Computed values

| Crystal | Symmetry | Case | Method | Static permittivity entered in the AMSET transport calculation | Effective polar-mode energy E_po [meV] |
|---|---|---|---|---|---|
| ZnAg2SiTe3S | No. 8 | - | phonons at Γ and the response to a field (r²SCAN) | 11.4 | 23 |
| CaRh2O4 | Pnma | - | phonons at Γ and the response to a field (r²SCAN) | 12.9 | 52 |
| Hg2Zn2Te3S | C2 | - | phonons at Γ and the response to a field (r²SCAN+rVV10) | 16.1 | 15 |
| Mg2SrP2 | No. 164 | - | phonons at Γ and the response to a field (r²SCAN) | 12.7 | 38 |
| scheelite-type WBaO4 | No. 88 | - | phonons at Γ and the response to a field (r²SCAN+U) | 8.7 | 35 |
| Ag2InAlSe4 | I-4 | - | phonons at Γ and the response to a field (r²SCAN) | 9.7 | 24 |
| In2Zn5Te8 | No. 119 | - | phonons at Γ and the response to a field (r²SCAN+rVV10) | 11.7 | 19 |
| ZrOTe | No. 129 | - | phonons at Γ and the response to a field (r²SCAN+rVV10) | 19.7 | 38 |
| GaYBa2Te5 | No. 36 | - | phonons at Γ and the response to a field (r²SCAN+rVV10) | 14.0 | 15 |
| SnMgTl2Te4 | No. 121 | - | phonons at Γ and the response to a field (r²SCAN+rVV10) | 27.0 | 9 |
| Bi2OS2 | C2/m | - | phonons at Γ and the response to a field (r²SCAN+rVV10) | 34.4 | 34 |
| WTeSe | P-3m1 | - | phonons at Γ and the response to a field (r²SCAN+rVV10) | 13.3 | 24 |
| Cu2BaTe2 | No. 62 | - | phonons at Γ and the response to a field (r²SCAN) | 16.7 | 15 |
| Ga2Ca3P4 | No. 15 | - | phonons at Γ and the response to a field (r²SCAN+rVV10) | 17.8 | 34 |
| GaAlAsP | R3m | temperature: 600, bands: hse06, carriers: holes, doping: 19 | phonons at Γ and the response to a field (r²SCAN) | 11.1 | 47 |
| KSi | No. 142 | - | phonons at Γ and the response to a field (r²SCAN) | 10.4 | 20 |
| wurtzite-stannite CdCu2SiSe4 | - | - | phonons at Γ and the response to a field (r²SCAN) | 10.6 | 22 |
| ZnCd2Se3 | No. 9 | - | phonons at Γ and the response to a field (r²SCAN+rVV10) | 9.8 | 27 |
| Ga4GeSb2Se | I-4 | temperature: 600, bands: hse06, carriers: electrons, doping: 19 | phonons at Γ and the response to a field (r²SCAN) | 16.9 | 25 |
| monoclinic ZrO2 | - | - | phonons at Γ and the response to a field (r²SCAN) | 20.1 | 83 |
| CdInAlTe4 | I-4 | - | phonons at Γ and the response to a field (r²SCAN+rVV10) | 10.7 | 21 |
| Cu3RbSe2 | No. 164 | - | phonons at Γ and the response to a field (r²SCAN) | 7.0 | 13 |
| Cu2BaGeS4 | No. 152 | - | phonons at Γ and the response to a field (r²SCAN) | 10.4 | 27 |
| BeCd4Se5 | No. 82 | - | phonons at Γ and the response to a field (r²SCAN+rVV10) | 9.8 | 26 |